Task: estimate the r2SCAN + Kubo-Greenwood on PBEsol geometries result for random substitution of tantalum by bromine in Ta (space group #229) (3.0 per 100 lattice sites, atoms at rest, averaged over directions).
Answer: residual resistivity ρ_0 23.0 micro-ohm cm and specific residual resistivity of the defects ρ_0/c 7.7 μΩ cm per % of sites